Computed values

alpha-arsenic tritelluride, substitutional Ir impurity at the As site (Ir_As), Wyckoff position 4i, 6-fold coordinated by Te, average bond length 2.87 Å; DD-RSH-CAM; shortest Ir–Te bond length, q = 0: 2.62 Å; Ir displacement from the ideal lattice site, charge state 0: 0.15 Å